NaNiAlF6 (P321) / PBE+U / volume: 12 Å³/atom
Ba2ScNbO6 (Amm2) / DFT (PBE) / volume: 15 Å³/atom
ordered InAs0.25Sb0.75 (P3m1) / PET-OMat-S (machine-learned potential) / volume: 35 Å³/atom
La5Bi3 (P6_3/mcm) / revPBE / volume: 36 Å³/atom
InAlAsP (Pmm2) / DFT (PBE) / volume: 25 Å³/atom
ordered SnS0.5Se0.5Te (C2/m) / DFT (PBE) / volume: 30 Å³/atom
ordered Na1.5Li0.5ZnS2 (Imm2) / SevenNet-0 (machine-learned potential) / volume: 20 Å³/atom
Ga2AlP3 (I-4m2) / revPBE / volume: 22 Å³/atom